Calculated properties

Formula, Space group, Case, Method, Remark, Valence band maximum below the vacuum level [eV]
(1 1 0) Cu₂MgSnTe₄ surface, I4̄2m, "outermost layer Cu₂Te₂, subsurface MgSnTe₂, from the bulk band edges", HSE, -, 5.75
Ge2MoO6, C2/c, "(110) surface, ending in Ge over 3 O, from the bulk band edges", r2SCAN+U, -, 6.63
(0 1 0) Y₂MnS₄ surface, Cmc2₁, "outermost layer S, subsurface S and Y, from the bulk band edges", r²SCAN, -, 5.96
(011̄2) In₃CrF₆ surface, R3̄, "outermost layer In, subsurface F, from the bulk band edges", HSE, -, 4.96
(0 1 0) C₁₂H₂₄MgO₂ surface, P1̄, "outermost layer H (out of H₂C), subsurface H (out of 4 H), H, half a layer of C, half a layer of C, 3 H (out of 4 H), H, HC (out of H₂C) and H₂C, from the bulk band edges", r2SCAN+rVV10, -, 3.50
CdGaSbS, R3m, "(11-20) surface, ending in CdGaSbS over CdGaSbS, from the bulk band edges", HSE, -, 5.03
(1 1 2̄) Ba₃SrCa₂Te₆ surface, C2/m, "outermost layer Ba₃SrCa₂Te₆, subsurface Ba₃SrCa₂Te₆, from the bulk band edges", HSE, -, 4.76
(011̄2) delafossite CuInO₂ surface, -, "outermost layer O, subsurface CuIn, from the bulk band edges", HSE, -, 5.60
(1 0 0) WSb₂O₆ surface, P1̄, "outermost layer Sb, subsurface O and O, from the bulk band edges", r²SCAN, -, 5.96
(0 0 1) CsNdP₄O₁₂ surface, P2₁, "outermost layer O, subsurface P and O, from the bulk band edges", r²SCAN, 4f levels left out, 8.50
(0 0 1) CuGaAl₄Se₈ surface, P4̄2m, "outermost layer half a layer of Cu, subsurface 2 Se, from the bulk band edges", r²SCAN, -, 5.27
KMgPO4·H2O, Pmn21, "(100) surface, ending in O over H, from the bulk band edges", r²SCAN, -, 6.79
(1 0 0) tetragonal TiSnO₃ surface, -, "outermost layer SnO, subsurface TiO₂, from the bulk band edges", r²SCAN, -, 4.69
(0 2 1) BaSiN₂ surface, Cmce, "outermost layer SiN₂, subsurface Ba, from the bulk band edges", r²SCAN, -, 3.85
(1 1 0) ordered CaTe₀.₂Se₀.₈ surface, I4/m, "outermost layer CaTe, subsurface CaSe, from the bulk band edges", r2SCAN+rVV10, -, 5.40
YCu2O4, I41/a, "(101) surface, ending in O over O and 3 Cu, from the bulk band edges", r²SCAN, -, 6.82
(1 0 1) LaAg₂InF₈ surface, P2/m, "outermost layer F, subsurface F and 2 F, from the bulk band edges", HSE, -, 8.21
MgBeSi2P4, I-4, "(100) surface, ending in 2 P over MgBeSi2, from the bulk band edges", r²SCAN, -, 5.58
WO3, P4/nmm, "(101) surface, ending in half a plane of O over O, from the bulk band edges", r²SCAN, -, 8.75
(1 1 0) MnCrSnO₆ surface, P4₂nm, "outermost layer 2 O, subsurface O, from the bulk band edges", r2SCAN+U, -, 7.18
(1 0 0) BaInNbO₅ surface, C2/c, "outermost layer O, subsurface O and BaInNbO, from the bulk band edges", HSE, -, 6.92
NH4Sn(SO4)F, P21/c, "(010) surface, ending in SnO over SO, from the bulk band edges", r2SCAN+rVV10, -, 6.61
(1 0 0) In₂GeSe₄ surface, C2/m, "outermost layer half a layer of Ge, subsurface Se, from the bulk band edges", r2SCAN+rVV10, -, 4.90
(0 0 1) LaY₁₅O₂₄ surface, C2, "outermost layer YO₂, subsurface O, from the bulk band edges", HSE, -, 5.79